Simulation summary

crystal	symmetry	case	functional	remark	result
Si$_{4}$O$_{5}$N$_{2}$/Si(001) stack	-	Si atom (bonded to 2 O at 1.58 to 1.64 Å and 2 N at 1.74 to 1.77 Å; bonded to the added O; 2.0 Å into the amorphous Si4O5N2 from the interface) at a Si dangling bond (backed by two N and one O) with added O (charge -1; 2.7 Å into the amorphous Si4O5N2 from the interface) in a stack	r2SCAN ΔSCF on HSE06 geometries	atoms' shifts narrowly missed their lab check; one small model of the interface; the frozen core made Si's shifts 12% too large in test molecules; includes this model's interface dipole	Si 2p XPS chemical shift from the mean binding energy inside the defect-free silicon 2.36 eV
the gas-phase ligand exchange HfH3F + SiH4 → HfH4 + SiH3F	-	-	r2SCAN-D4//ωB97X-D3(BJ)	not checked against measurements	ΔH$_{r}$(T = 298 K) 137.0 kJ/mol
perovskite modification of NaTaO$_{3}$	-	(110) film at +2% biaxial strain, space group Pna21, pseudocubic axes a ≤ b, single domain at 0 K and fixed strain	DFT (PBEsol)	the same calculation in r2SCAN+rVV10 missed its lab check; functionals disagree on how polar it is; the cell is polar, so this may be a frozen ferroelectric's response; the soft mode is very sensitive to the pseudopotentials	smallest principal component of the static permittivity tensor 128; intermediate principal static dielectric constant 147; static relative permittivity ε$_{r}$ (maximum principal value) 211
rutile TiO2 with 1 Zn for Ti and 2 interstitial H in 16 formula units	-	lowest arrangement found, stress-free, space group P-1, the ideal rutile cell's axes a ≤ b	PBEsol on r2SCAN+rVV10 geometries	not checked against measurements; the rutile cell can't hold a distortion that may lower it	average Born effective charge of Ti along the a axis 5.81 e; bb component of the Born effective charge tensor averaged over Ti sites 5.98 e; average c-axis Born charge of titanium 7.27 e; average Born effective charge of Zn along the a axis 2.72 e; bb component of the Born effective charge tensor averaged over Zn sites 2.59 e; average c-axis Born charge of zinc 2.75 e
clean monoclinic HfO$_{2}$($\bar{1}$11) surface	-	surface Hf atom (bonded to H and 6 O; 0.9 Å below the adsorbate-free surface's top heavy atom; one of 2 alike) beside intact adsorbed SiH4, coverage 0.76 × 10¹⁴ cm⁻²	r2SCAN+rVV10	at best metastable, as a reacted form is lower	hafnium–hydrogen bond length 2.03 Å; distance from Hf to its nearest bonded O neighbour 2.06 Å; max. Hf-O bond distance 2.21 Å
clean Pt(111) surface	-	Cl atom (bonded to 3 Pt of the surface) of the adsorbed product of the step SiH2Cl2 → SiH2Cl* + Cl*, coverage 0.94 × 10¹⁴ cm⁻²	r2SCAN+rVV10	the program warned about the relaxation's electronic state; the product may have lower forms	shortest Cl–Pt bond length to the surface 2.47 Å; largest Cl(adsorbate)–Pt(surface) bond distance 2.48 Å; height h above the top non-H atom of the adsorbate-free slab 1.8 Å
step Si$_{2}$Cl$_{6}$* → SiCl$_{2}$SiCl$_{3}$* + Cl* on EtCp-precovered CoSi(100) (Co/Si termination, 1.9 EtCp nm⁻²)	-	supercell area of 1.56 nm²	rev-vdW-DF2	this method missed its lab check on clean surfaces' barriers	E$_{a}$ from the adsorbed reactant 0.10 eV; apparent activation barrier, referenced to the gas-phase reactant -1.35 eV
α-cristobalite SiO$_{2}$(101) surface with 4.9 single silanol groups per nm²	-	band of the Si-O stretch of O bonded to Mo and Si (mixed with the rock of CH3 bonded to N; one mode per cell) at the reacting site after the step O-H* + Mo(NtBu)2(NMe2)2 → O-Mo(NtBu)2(NMe2)* + HNMe2, 1.6 nm² surface cell	DFT (PBEsol)	such values missed their lab check in r2SCAN+rVV10; the product may have lower forms	harmonic frequency ω 1036 cm-1
one Pt atom dissolved in the fluorosilicate dielectric (SiOF) with 7% F	-	averaged over the lowest-energy site in each cell	PBEsol on r2SCAN geometries	not checked against measurements; the glass is a bond-switching model	(+/2+) CTL above the VBM 1.12 eV; (0/+) CTL above the VBM 1.60 eV; (−/0) CTL above the VBM 4.80 eV
zinc-blende Si$_{0.5}$Ge$_{0.5}$	-	vacancy–H defect pair (Va$_{\mathrm{Ge}}$–H$_{\mathrm{i}}$), ordered alloy, total magnetic moment 0 μB for q = -1 and 1 μB for q = -2	HISS	the same atoms are lower as another defect; the spin is unsure; a lower electronic state was found; such values missed their lab check	E$_{abs}$ for electron photoemission to the conduction band from q = -2 (vertical) 0.46 eV; photon energy of vertical emission on hole capture at charge -2, if radiative 0.89 eV; vertical valence-band-to-defect transition energy, initial charge -1 1.34 eV
HCHO surface species on a NiAl(100) slab with aluminum termination	-	-	rev-vdW-DF2	-	change in zero-point energy upon adsorption 0.08 eV; Bader charge on the adsorbate (net) -1.65 e; ΔΦ upon adsorption (1 adsorbate per 1.0 nm²) -0.15 eV; ω$_{max}$ of the adsorbate (harmonic) 2966 cm-1
tungsten monocarbide (WC)	P$\bar{6}$m2, No. 187	vacancy-mediated migration of Y, on the W sublattice, in a pair with one W vacancy	PBEsol on r2SCAN geometries	not checked against measurements; may not be converged with the cell's size	E$_{b}$(solute–vacancy), with E$_{b}$ > 0 for attraction 1.49 eV
SiHCl$_{2}$–Cl bond-breaking step SiHCl$_{3}$* → SiHCl$_{2}$* + Cl* on Si-terminated t-MoSi$_{2}$(112) with 2.4 (CH$_{3}$)$_{3}$CN nm⁻² preadsorbed	-	supercell area of 1.65 nm²	r2SCAN+rVV10//rev-vdW-DF2	the same calculation in rev-vdW-DF2 missed its lab check on clean surfaces' barriers; the layer rearranges into a higher form than its reference, and a lower one may exist; the barrier may be too low, as DFT didn't follow the whole path	reverse activation barrier from the separately adsorbed products 2.50 eV
dissociative electron attachment to gas-phase PH$_{2}$(NiPr$_{2}$) forming NiPr$_{2}$⁻ and PH$_{2}$	-	-	CCSD(T)//ωB97X-D3(BJ)	not checked against measurements	minimum energy thermochemically required for the reaction at 0 K 1.90 eV
wurtzite zinc monoxide	-	substitutional B on the O site (B$_{\mathrm{O}}$), relaxed off-site B, interstitial–vacancy-like configuration, defect charge +3	DFT (PBEsol)	from a small supercell, whose images affect the defect strongly; the force constants are rough	on-site IFC of B (softest axis) 11.2 eV/Å²; middle eigenvalue of the on-site force-constant matrix of B 34.7 eV/Å²; B self-force constant along the stiffest principal axis 45.8 eV/Å²
Pbcn ZrO$_{2}$ (010) slab in vacuum (6 cation layers)	-	Miller indices referred to a 5.0 × 5.6 × 5.2 Å cell, 2 H$_{2}$O adsorbed per 26 Å² surface cell on each side	r2SCAN+rVV10	not checked against measurements; the Pbcn crystal isn't quite a minimum; it may have no barrier to the lower form; only metastable	average bond length in cation layer 1 from the surface (averaged over both surfaces) 2.095 Å; average bond length in cation layer 2 from the surface (averaged over both surfaces) 2.096 Å; average bond length in cation layer 3 from the surface (averaged over both surfaces) 2.096 Å
6-cation-layer rutile (P42/mnm) GeO$_{2}$(110) slab in vacuum	-	2×1 surface cell, unpassivated surfaces, 2 Al_Ge and 1 V_O per 36 Å² supercell, dopants in the central layers of the slab	one-shot HSE06 on r2SCAN+rVV10 orbitals and geometries	not checked against measurements	solution energy (taking up corundum and giving off rutile GeO2) 0.696 eV per Al
AlP	F-43m	interstitial F at the Al core of the 30° Shockley partial, Burgers vector 1/6⟨112⟩, line along ⟨110⟩, glide plane (111), core structure: glide set, with its core atoms paired along the line, one defect per 15.5 Å of line	r2SCAN meta-GGA	-	distance between fluorine and its closest atom in the bulk, charge -1 2.00 Å; q_Löwdin(F), bulk, defect charge -1 -0.49 e
clean Al(111) surface	-	etch step CH3F(g) → CH3 (on 1 Al) + F (on 1 Al) (CH3F breaking its C-F bond), 1.10 nm² supercell	rev-vdW-DF2//r2SCAN+rVV10	not checked against measurements	intrinsic activation energy (relative to the adsorbed reactant) 0.55 eV; E$_{TS}$ − E$_{separated}$ reactants 0.37 eV; E$_{b}$,rev 2.38 eV; effective barrier, defined as the largest rise from any state to a later state 0.55 eV
amorphous oxide of In and Zn in the atomic ratio 1:1	-	In atom (bonded to 6 O; 2.72 Å from the defect) at interstitial H (charge -1; as a hydroxyl; nearest metals In at 2.5 Å, In at 2.5 Å, In at 2.7 Å, Zn at 2.8 Å and In at 2.9 Å)	HSE06 on r2SCAN geometries	such values missed their lab check, which had only other elements; a learned potential made the glass; it may ionize in a larger cell; metals trap two of the electrons, and in HSE06 such forms are almost never as stable as charge +1	QCC C_Q for In-115 206 MHz
reaction between H$_{3}$PO$_{4}$ and Hf(OH)(OSiH$_{3}$)$_{3}$ in aqueous solution giving P(O)(OH)$_{2}$(OHf(OH)(OSiH$_{3}$)$_{2}$) and SiH$_{3}$(OH)	-	pure water as a continuum only, non-dissociated solutes at 1 mol/L	PBE0-D3(BJ)/SMD//B3LYP-D4	checked against only a few measurements	Δ$_{r}$G(25 °C) -5.9 kJ/mol
SiO$_{2}$ on (11$\bar{2}$0)-oriented SiC (4H polytype)	-	Si atom (bonded to 2 O at 1.62 Å and 2 C at 1.78 to 1.91 Å; 2.6 Å from the defect's centre; 0.2 Å into the amorphous SiO2 from the interface) at Si on C's site (charge 0; 2.0 Å into the 4H-SiC from the interface) in a stack	r2SCAN ΔSCF on HSE06 geometries	atoms' shifts narrowly missed their lab check; one small model of the interface; the frozen core made Si's shifts 12% too large in test molecules; includes this model's interface dipole	shift in the silicon 2p core-electron binding energy from its mean inside the pristine 4H-SiC 0.74 eV
amorphous In$_{2}$O$_{3}$ (a-In$_{2}$O$_{3}$)	-	In atom (neighbours O at 2.11, 2.11, 2.12, 2.18 and 2.19 Å; nearest metal In at 3.24 Å; 2.35 Å from the defect) at an O vacancy (charge +2; the missing O was bonded to 3 In; nearest metals In at 2.2 Å, In at 2.3 Å, In at 2.4 Å, In at 3.1 Å and In at 3.2 Å)	LAK ΔSCF on r2SCAN geometries	not checked against measurements; a learned potential made the glass; without the cell's charged background, about 0.2 eV higher per unit of positive charge	In 3d core-level shift (CLS) from the mean In binding energy in the pristine film 0.39 eV
amorphous oxide of Ga and Zn in the atomic ratio 2:1	-	O atom (bonded to 2 Ga and 1 Zn at 1.85 to 2.00 Å), defect-free, melt-quenched sample 3	LAK on r2SCAN geometries	such values missed their lab check; a learned potential made the glass	¹⁷O quadrupolar coupling constant C_Q 4.93 MHz